DFT results

MACE-MPA-0 (machine-learned potential) predicts that ZrNbO4 [P-4m2] (remark: without LO-TO splitting) has a maximum zone-center phonon frequency (no LO-TO splitting) of 566 cm⁻¹.
PBE predicts that C15 Laves phase TaV2 (remark: without LO-TO splitting) has a maximum zone-center phonon frequency (no LO-TO splitting) of 358 cm⁻¹.